With DFT-HSE06, we obtain for Hf<sub>4</sub>SrN<sub>6</sub> (space group Cmcm) a theoretical band-gap energy of 1.35 eV. Calculations on AuInTe2 (space group C2/c) with r2SCAN+rVV10 yield an E<sub>f</sub> of -0.27 eV/atom.